First-principles data

Zr4Ag2O in Fd-3m by r2SCAN => magnetization M 0.23 μB per atom
InAlTe3 in Cc by HSE06 => magnetization M 0.00 μB per atom